Calculated properties

r2SCANh, of the electrons alone, at long wavelengths predicts that TaBiOF6 (Aem2) has a birefringence of 0.243 and an index of refraction (n) of 1.668.

r2SCAN, of the electrons alone, at long wavelengths predicts that Ta3Y2NdO12 (C2/c) has a birefringence of 0.112 and an index of refraction (n) of 2.070.

Measurements on Al0.4Ga0.6As (alloy, F-43m) find a refractive index of 4.1 (at 457.9 nm). HSEsol, of the electrons alone, at long wavelengths predicts that Ga3Al2As5 (C2) has a birefringence of 0.001 and an index of refraction (n) of 3.106.

r2SCANh, of the electrons alone, at long wavelengths predicts that Mg4Si3As6Te (R3) has a birefringence of 0.007 and an index of refraction (n) of 2.817.

r2SCAN, of the electrons alone, at long wavelengths predicts that Na4Ca(CN2)3 (Im-3m) has a birefringence of 0.000 and an index of refraction (n) of 1.738.

r2SCAN, of the electrons alone, at long wavelengths predicts that MgSiN2 (Pmc21) has a birefringence of 0.053 and an index of refraction (n) of 2.029.

HSEsol, of the electrons alone, at long wavelengths predicts that Ga2AlAs3 (P3m1) has a birefringence of 0.016 and an index of refraction (n) of 3.145.

r2SCAN, of the electrons alone, at long wavelengths predicts that Bi4Sb2O9 (Aem2) has a birefringence of 0.160 and an index of refraction (n) of 2.463.

In the lab, Sr2Nb2O7 (Cmc21) shows a refractive index of 2.06 (at 589 nm, least principal value). r2SCAN, of the electrons alone, at long wavelengths gives Sr2Nb2O7 (Ima2) a birefringence of 0.066 and an index of refraction (n) of 2.143.

r2SCAN, of the electrons alone, at long wavelengths predicts that Mg2GaAlO5 (Ima2) has a birefringence of 0.040 and an index of refraction (n) of 1.802.

HSE06, on the structure from r2SCAN+U, of the electrons alone, at long wavelengths gives CrVO4-type VFeO4 a birefringence of 0.056 and an index of refraction (n) of 2.177.

r2SCAN, of the electrons alone, at long wavelengths predicts that MgPb4SeS4 (I4/m) has a birefringence of 0.059 and an index of refraction (n) of 3.376.